## YMg4Pd (Pmma)
MS2 results
mass per unit volume: 3.64 g/cm^3
N(E_F): 0.55 per eV per atom

## Ta11PdSi24 (#5)
r²SCAN results
mass per unit volume: 8.90 g/cm^3
E_compound − E_competing phases: 50 meV atom⁻¹
cohesive energy (E_coh): 6.06 eV/atom
N(E_F): 0.24 per eV per atom

## Lu8Y7FeO16(O2)8 (#8)
PBE0 results
mass per unit volume: 7.28 g/cm^3
E_compound − E_competing phases: 64 meV atom⁻¹

## Sc5SiTe5 (#12)
r2SCAN+rVV10 results
mass per unit volume: 5.14 g/cm^3
E_compound − E_competing phases: 33 meV atom⁻¹
cohesive energy (E_coh): 4.80 eV/atom
N(E_F): 0.27 per eV per atom

## Zr2TiGaC2 (#194)
r²SCAN results
mass per unit volume: 6.12 g/cm^3
E_compound − E_competing phases: 60 meV atom⁻¹
cohesive energy (E_coh): 6.55 eV/atom
N(E_F): 0.28 per eV per atom

## Zn3WN4 (Pmn21)
r2SCAN+rVV10 results
mass per unit volume: 7.50 g/cm^3
E_compound − E_competing phases: -172 meV atom⁻¹
cohesive energy (E_coh): 4.53 eV/atom

## V12O29 (#12)
r2SCAN+U results
mass per unit volume: 3.70 g/cm^3
E_compound − E_competing phases: 27 meV atom⁻¹
N(E_F): 0.06 per eV per atom

## CdSbP (#5)
r2SCAN+rVV10 results
mass per unit volume: 5.58 g/cm^3
E_compound − E_competing phases: 64 meV atom⁻¹
cohesive energy (E_coh): 2.60 eV/atom

## lanthanum digermanide (#63)
r²SCAN results
mass per unit volume: 6.30 g/cm^3
cohesive energy (E_coh): 4.54 eV/atom
N(E_F): 0.497 per eV per atom
experiment: LaGe2 (α-ThSi2 type, I41/amd): density 7.059 g/cm³ (pycnometric)

## TiCo2B4 (#71)
r²SCAN results
mass per unit volume: 6.18 g/cm^3
E_compound − E_competing phases: 60 meV atom⁻¹
cohesive energy (E_coh): 6.14 eV/atom
N(E_F): 0.35 per eV per atom

## LiTaO2 (#194)
r²SCAN results
mass per unit volume: 9.63 g/cm^3
E_compound − E_competing phases: -28 meV atom⁻¹
cohesive energy (E_coh): 6.39 eV/atom

## NbNiSi (#62)
r²SCAN results
mass per unit volume: 7.43 g/cm^3
E_compound − E_competing phases: -47 meV atom⁻¹
cohesive energy (E_coh): 6.01 eV/atom
N(E_F): 0.61 per eV per atom

## AlGePo (#166)
r2SCAN+rVV10 results
mass per unit volume: 5.77 g/cm^3
E_compound − E_competing phases: -15 meV atom⁻¹
cohesive energy (E_coh): 3.58 eV/atom

## CsCl-type RhGa
r²SCAN results
mass per unit volume: 10.57 g/cm^3
E_compound − E_competing phases: -58 meV atom⁻¹
cohesive energy (E_coh): 4.85 eV/atom
N(E_F): 0.30 per eV per atom

## HfTi2N4 (#63)
r²SCAN results
mass per unit volume: 7.63 g/cm^3
E_compound − E_competing phases: 26 meV atom⁻¹
cohesive energy (E_coh): 6.73 eV/atom
N(E_F): 0.06 per eV per atom

## vacancy-ordered double perovskite thallium hexachlorozirconate
r2SCAN+rVV10 results
mass per unit volume: 4.85 g/cm^3
E_compound − E_competing phases: -82 meV atom⁻¹
cohesive energy (E_coh): 3.86 eV/atom
experiment: density 4.65 g/cm³

## K2CuP (#63)
r2SCAN+rVV10 results
mass per unit volume: 2.82 g/cm^3
E_compound − E_competing phases: -30 meV atom⁻¹
cohesive energy (E_coh): 2.81 eV/atom

## NbO2F (Cc)
r2SCAN+rVV10 results
mass per unit volume: 4.34 g/cm^3
E_compound − E_competing phases: 31 meV atom⁻¹
cohesive energy (E_coh): 6.39 eV/atom
experiment: NbO2F (cubic, Pm-3m): density 4 g/cm³ (298 K)

## Hf7Ru(P2O7)8 (P1)
PBE0 results
mass per unit volume: 3.87 g/cm^3
E_compound − E_competing phases: 7 meV atom⁻¹

## GaAl7N8 (#8)
HSE results
mass per unit volume: 3.66 g/cm^3
E_compound − E_competing phases: 3 meV atom⁻¹

## MnAu4 (#87)
r²SCAN results
mass per unit volume: 16.42 g/cm^3
E_compound − E_competing phases: -11 meV atom⁻¹
cohesive energy (E_coh): 3.58 eV/atom
N(E_F): 0.29 per eV per atom
experiment: density 16.7 g/cm³ (ordered tetragonal)

## CeCoSi (#129)
r²SCAN results
mass per unit volume: 6.77 g/cm^3
E_compound − E_competing phases: -24 meV atom⁻¹
cohesive energy (E_coh): 5.10 eV/atom
N(E_F): 0.89 per eV per atom

## Ru2BeSi (#225)
r²SCAN results
mass per unit volume: 8.63 g/cm^3
E_compound − E_competing phases: -17 meV atom⁻¹
cohesive energy (E_coh): 5.83 eV/atom
N(E_F): 0.63 per eV per atom

## Hf5TiN6 (C2/m)
r²SCAN results
mass per unit volume: 12.56 g/cm^3
E_compound − E_competing phases: 39 meV atom⁻¹
cohesive energy (E_coh): 7.37 eV/atom
N(E_F): 0.32 per eV per atom